Calculated properties

According to PBE0-D3(BJ)/SMD//B3LYP-D4 with no outer waters, the aqueous conversion of [Sb(C5H7O2)(OH)2] (seesaw, singlet, ligand bound by 2 carbonyl O) to [Sb(C5H7O2)(OH)2(H2O)] (square pyramidal, singlet, ligand bound by 2 carbonyl O) (balanced by liquid water; ligand, in any protonation state: acetylacetonate) (remark: not checked against measurements) has a standard Gibbs energy change at 25 °C of 14.7 kJ/mol. According to ωB97M-V/SMD//B3LYP-D4 with no outer waters, the aqueous conversion of [CoBr(H2O)5]⁺ (octahedral, quartet) to [CoBr(H2O)4]⁺ (trigonal bipyramidal, quartet) (reaction balanced with liquid water) (remark: not checked against measurements) has a standard Gibbs energy change at 25 °C of 11.7 kJ/mol. At the LC-ωPBE-D3(BJ)/SMD//B3LYP-D4 with no outer waters level, the aqueous conversion of [CrF(H2O)5]⁺ (octahedral, quintet) to [CrF(H2O)4]⁺ (square pyramidal, quintet) (reaction balanced with liquid water) (remark: not checked against measurements) shows a standard Gibbs energy change at 25 °C of -8.1 kJ/mol. At the r2SCAN-D4/SMD//B3LYP-D4 with no outer waters level, the aqueous conversion of [VO2(C4H4O6)(H2O)]⁻ (distorted trigonal bipyramidal, singlet, ligand bound by 1 alcohol O and 1 carboxyl O, protonated at alcohol O and carboxyl O) to [VO(C4H3O6)(OH)(H2O)]⁻ (octahedral, singlet, ligand bound by 1 alcohol O and 2 carboxyl O, protonated at alcohol O) (balanced by liquid water; ligand, in any protonation state: L-tartrate) (remark: not checked against measurements) shows a standard Gibbs energy change at 25 °C of 0.6 kJ/mol. According to r2SCAN-D4/SMD//B3LYP-D4 with no outer waters, the aqueous conversion of [WO2(C2H4NO2)(OH)(H2O)] (distorted octahedral, singlet, ligand bound by 1 amine N and 1 carboxyl O) to [WO2(C2H5NO2)(OH)2(H2O)] (octahedral, singlet, ligand bound by 1 carboxyl O, protonated at amine N) (balanced by liquid water; ligand, in any protonation state: glycinate) (remark: not checked against measurements) has a standard Gibbs energy change at 25 °C of -8.1 kJ/mol. At the r2SCAN-D4/SMD//B3LYP-D4 with no outer waters level, the aqueous conversion of [Zr(NO3)(OH)3(H2O)2] (distorted octahedral, singlet, ligand bound by 1 O) to [Zr(NO3)(OH)3(H2O)] (octahedral, singlet, ligand bound by 2 O) (balanced by liquid water; ligand, in any protonation state: nitrate) (remark: not checked against measurements) shows a standard Gibbs energy change at 25 °C of 1.2 kJ/mol. According to PBE0-D3(BJ)/SMD//B3LYP-D4 with no outer waters, the aqueous conversion of [Pb(C3H2O4)(H2O)3] (distorted seesaw, singlet, ligand bound by 1 carboxyl O) to [Pb(C3H2O4)(H2O)2] (seesaw, singlet, ligand bound by 2 carboxyl O) (balanced by liquid water; ligand, in any protonation state: malonate) (remark: not checked against measurements) has a standard Gibbs energy change at 25 °C of -9.0 kJ/mol. At the ωB97M-V/SMD//B3LYP-D4 with no outer waters level, the aqueous conversion of [ZnI(H2O)5]⁺ (octahedral, singlet) to [ZnI(H2O)3]⁺ (tetrahedral, singlet) (reaction balanced with liquid water) (remark: not checked against measurements) shows a standard Gibbs energy change at 25 °C of 1.2 kJ/mol. At the ωB97M-V/SMD//B3LYP-D4 with no outer waters level, the aqueous conversion of [Co(C4H3O6)(H2O)3]⁻ (octahedral, quartet, ligand bound by 1 alcohol O, 1 alcohol OH and 1 carboxyl O, protonated at coordinated alcohol O) to [Co(C4H3O6)(H2O)4]⁻ (octahedral, quartet, ligand bound by 1 alcohol O and 1 alcohol OH, protonated at coordinated alcohol O) (balanced by liquid water; ligand, in any protonation state: L-tartrate) (remark: not checked against measurements) shows a standard Gibbs energy change at 25 °C of 17.7 kJ/mol. At the ωB97M-V/SMD//B3LYP-D4 with no outer waters level, the aqueous conversion of [CdCl(H2O)5]⁺ (octahedral, singlet) to [CdCl(H2O)6]⁺ (pentagonal bipyramidal, singlet) (reaction balanced with liquid water) (remark: not checked against measurements) shows a standard Gibbs energy change at 25 °C of 15.5 kJ/mol. At the ωB97M-V/SMD//B3LYP-D4 with no outer waters level, the aqueous conversion of [Sb(H3SiO4)(OH)2(H2O)] (seesaw, singlet, ligand bound by 1 O, protonated at O ×3) to [Sb(H3SiO4)(OH)2] (trigonal pyramidal, singlet, ligand bound by 1 O, protonated at O ×3) (balanced by liquid water; ligand, in any protonation state: silicate) (remark: not checked against measurements) shows a standard Gibbs energy change at 25 °C of -9.9 kJ/mol. According to LC-ωPBE-D3(BJ)/SMD//B3LYP-D4 with no outer waters, the aqueous conversion of [Cu(OH)(H2O)5]²⁺ (octahedral, triplet) to [Cu(OH)(H2O)4]²⁺ (square pyramidal, triplet) (balanced by liquid water) (remark: not checked against measurements; a ligand is largely a radical, so the oxidation state is only formal) has a standard Gibbs energy change at 25 °C of 7.4 kJ/mol. According to ωB97M-V/SMD//B3LYP-D4 with 12 explicit outer waters and a learned potential's vibrations, the aqueous conversion of [Zr(O2)(H2O)6]²⁺ (dodecahedral, singlet, ligand bound by 2 O) to [Zr(HO2)(OH)(H2O)5]²⁺ (dodecahedral, singlet, ligand bound by 1 O and 1 OH, protonated at coordinated O) (balanced by liquid water; ligand, in any protonation state: peroxide) (remark: not checked against measurements; unsure by about 10 kJ/mol) has a standard Gibbs energy change at 25 °C of 30.0 kJ/mol. According to LC-ωPBE-D3(BJ)/SMD//B3LYP-D4 with no outer waters, the aqueous conversion of [Cu(OH)2(H2O)3] (square pyramidal, doublet) to [Cu(OH)2(H2O)] (T-shaped, doublet) (reaction balanced with liquid water) (remark: not checked against measurements) has a standard Gibbs energy change at 25 °C of 4.4 kJ/mol. According to PBE0-D3(BJ)/SMD//B3LYP-D4 with no outer waters, the aqueous conversion of [Cu(C7H4O3)(H2O)4] (octahedral, doublet, ligand bound by 1 carboxyl O and 1 phenolic O) to [Cu(C7H4O3)(H2O)2] (square planar, doublet, ligand bound by 1 carboxyl O and 1 phenolic O) (balanced by liquid water; ligand, in any protonation state: salicylate) (remark: not checked against measurements) has a standard Gibbs energy change at 25 °C of -5.4 kJ/mol. According to LC-ωPBE-D3(BJ)/SMD//B3LYP-D4 with no outer waters, the aqueous conversion of [Mo(OH)5(H2O)]⁻ (distorted octahedral, triplet) to [MoO(OH)3(H2O)]⁻ (trigonal bipyramidal, singlet) (balanced by liquid water) (remark: not checked against measurements) has a standard Gibbs energy change at 25 °C of 22.4 kJ/mol. At the LC-ωPBE-D3(BJ)/SMD//B3LYP-D4 with no outer waters level, the aqueous conversion of [Al(C2H3O2)3(H2O)3] (octahedral, singlet, ligand bound by 3 carboxyl O) to [Al(C2H3O2)3(H2O)2] (octahedral, singlet, ligand bound by 4 carboxyl O) (balanced by liquid water; ligand, in any protonation state: acetate) (remark: not checked against measurements) shows a standard Gibbs energy change at 25 °C of 2.2 kJ/mol. According to ωB97M-V/SMD//B3LYP-D4 with no outer waters, the aqueous conversion of [Ce(NH2O)(H2O)6]²⁺ (distorted dodecahedral, doublet, ligand bound by 1 O on N and 1 amine N) to [Ce(NH2OH)(OH)(H2O)6]²⁺ (square antiprismatic, doublet, ligand bound by 1 O on N, protonated at amine N) (balanced by liquid water; ligand, in any protonation state: hydroxylamine) (remark: not checked against measurements) has a standard Gibbs energy change at 25 °C of 11.3 kJ/mol. According to ωB97M-V/SMD//B3LYP-D4 with no outer waters, the aqueous conversion of [SiF4(OH)]⁻ (trigonal bipyramidal, singlet) to [SiF4(OH)(H2O)]⁻ (octahedral, singlet) (reaction balanced with liquid water) (remark: not checked against measurements) has a standard Gibbs energy change at 25 °C of 28.2 kJ/mol. At the r2SCAN-D4/SMD//B3LYP-D4 with no outer waters level, the aqueous conversion of [Mn(C6H4O2)(H2O)4] (octahedral, sextet, ligand bound by 2 phenolic O) to [Mn(C6H5O2)(OH)(H2O)2] (trigonal bipyramidal, sextet, ligand bound by 1 phenolic O and 1 phenolic OH, protonated at coordinated phenolic O) (balanced by liquid water; ligand, in any protonation state: catecholate) (remark: not checked against measurements) shows a standard Gibbs energy change at 25 °C of 22.7 kJ/mol. According to LC-ωPBE-D3(BJ)/SMD//B3LYP-D4 with no outer waters, the aqueous conversion of [Cd(HO2)3(H2O)2]⁻ (distorted trigonal bipyramidal, singlet, ligand bound by 3 O, protonated at O ×3) to [Cd(HO2)3(H2O)]⁻ (tetrahedral, singlet, ligand bound by 3 O, protonated at O ×3) (balanced by liquid water; ligand, in any protonation state: peroxide) (remark: not checked against measurements) has a standard Gibbs energy change at 25 °C of -4.3 kJ/mol. At the LC-ωPBE-D3(BJ)/SMD//B3LYP-D4 with no outer waters level, the aqueous conversion of [Zn(C2H8N2)(H2O)4]²⁺ (octahedral, singlet, ligand bound by 2 amine N) to [Zn(C2H8N2)(H2O)3]²⁺ (trigonal bipyramidal, singlet, ligand bound by 2 amine N) (balanced by liquid water; ligand, in any protonation state: ethylenediamine) (remark: not checked against measurements) shows a standard Gibbs energy change at 25 °C of -2.0 kJ/mol. According to LC-ωPBE-D3(BJ)/SMD//B3LYP-D4 with no outer waters, the aqueous conversion of [Sc(C2H5O7P2)(OH)(H2O)3]⁻ (distorted octahedral, singlet, ligand bound by 2 phosphoryl O, protonated at alcohol O and phosphoryl O) to [Sc(C2H4O7P2)(H2O)4]⁻ (octahedral, singlet, ligand bound by 2 phosphoryl O, protonated at alcohol O) (balanced by liquid water; ligand, in any protonation state: 1-hydroxyethane-1,1-diphosphonate) (remark: not checked against measurements) has a standard Gibbs energy change at 25 °C of 12.9 kJ/mol. According to LC-ωPBE-D3(BJ)/SMD//B3LYP-D4 with no outer waters, the aqueous conversion of [Ce(OH)2(H2O)5]⁺ (distorted capped trigonal prismatic, doublet) to [Ce(OH)2(H2O)3]⁺ (square pyramidal, doublet) (balanced by liquid water) (remark: not checked against measurements) has a standard Gibbs energy change at 25 °C of -7.5 kJ/mol. According to r2SCAN-D4/SMD//B3LYP-D4 with no outer waters, the aqueous conversion of [Pb(NH2OH)(OH)(H2O)4]⁺ (distorted pentagonal pyramidal, singlet, ligand bound by 1 amine N, protonated at O on N) to [Pb(NH2OH)(OH)(H2O)2]⁺ (seesaw, singlet, ligand bound by 1 amine N, protonated at O on N) (balanced by liquid water; ligand, in any protonation state: hydroxylamine) (remark: not checked against measurements) has a standard Gibbs energy change at 25 °C of -20.9 kJ/mol. At the ωB97M-V/SMD//B3LYP-D4 with no outer waters level, the aqueous conversion of [Sr(C5H7O2)(H2O)6]⁺ (dodecahedral, singlet, ligand bound by 2 carbonyl O) to [Sr(C5H7O2)(H2O)5]⁺ (pentagonal bipyramidal, singlet, ligand bound by 2 carbonyl O) (balanced by liquid water; ligand, in any protonation state: acetylacetonate) (remark: not checked against measurements) shows a standard Gibbs energy change at 25 °C of 5.8 kJ/mol. At the LC-ωPBE-D3(BJ)/SMD//B3LYP-D4 with no outer waters level, the aqueous conversion of [CoCl6]³⁻ (octahedral, singlet) to [CoCl6]³⁻ (octahedral, quintet) (remark: not checked against measurements; a closed shell was kept, though an open one is lower) shows a standard Gibbs energy change at 25 °C of 2.6 kJ/mol. According to r2SCAN-D4/SMD//B3LYP-D4 with no outer waters, the aqueous conversion of [Cu(C3H2O4)2(H2O)]³⁻ (T-shaped, singlet, ligand bound by 2 carboxyl O) to [Cu(C3H2O4)2(H2O)]³⁻ (tetrahedral, singlet, ligand bound by 3 carboxyl O) (ligand, in any protonation state: malonate) (remark: not checked against measurements) has a standard Gibbs energy change at 25 °C of 3.9 kJ/mol. At the LC-ωPBE-D3(BJ)/SMD//B3LYP-D4 with no outer waters level, the aqueous conversion of [Hf(HO2)2(OH)2(H2O)2] (distorted pentagonal bipyramidal, singlet, ligand bound by 2 O and 1 OH, protonated at O and coordinated O) to [Hf(HO2)2(OH)2(H2O)] (pentagonal bipyramidal, singlet, ligand bound by 2 O and 2 OH, protonated at coordinated O ×2) (balanced by liquid water; ligand, in any protonation state: peroxide) (remark: not checked against measurements) shows a standard Gibbs energy change at 25 °C of -7.3 kJ/mol. At the PBE0-D3(BJ)/SMD//B3LYP-D4 with no outer waters level, the aqueous conversion of [Co(C3H4N2)(OH)(H2O)4]⁺ (octahedral, quartet, ligand bound by 1 ring N, protonated at ring N) to [Co(C3H4N2)(OH)(H2O)2]⁺ (tetrahedral, quartet, ligand bound by 1 ring N, protonated at ring N) (balanced by liquid water; ligand, in any protonation state: imidazole) (remark: not checked against measurements) shows a standard Gibbs energy change at 25 °C of -10.3 kJ/mol. According to LC-ωPBE-D3(BJ)/SMD//B3LYP-D4 with no outer waters, the aqueous conversion of [Zn(C5H8NO2)(H2O)4]⁺ (octahedral, singlet, ligand bound by 1 amine N and 1 carboxyl O) to [Zn(C5H8NO2)(H2O)2]⁺ (tetrahedral, singlet, ligand bound by 1 amine N and 1 carboxyl O) (balanced by liquid water; ligand, in any protonation state: L-prolinate) (remark: not checked against measurements) has a standard Gibbs energy change at 25 °C of 6.3 kJ/mol. According to PBE0-D3(BJ)/SMD//B3LYP-D4 with no outer waters, the aqueous conversion of [Cu(HO2)3(H2O)]⁻ (square planar, doublet, ligand bound by 3 O, protonated at O ×3) to [Cu(HO2)3]⁻ (T-shaped, doublet, ligand bound by 3 O, protonated at O ×3) (balanced by liquid water; ligand, in any protonation state: peroxide) (remark: not checked against measurements) has a standard Gibbs energy change at 25 °C of 11.9 kJ/mol.